DFT results

Si(CH3)(OH)2-OSiH3 cluster (model of a low-k organosilicate) at the intermediate of aqueous Si-O bond cleavage by the OH⁻ anion, 2 further explicit waters, etchant at 1 mol/L, associative path; at this point: adduct | ωB97M-V/SMD//B3LYP-D4 | Wiberg bond order (WBO) of the silicon–oxygen bond to the leaving group 0.49 | IAO partial charge of the central Si 1.77 e | IAO charge on the leaving O -1.05 e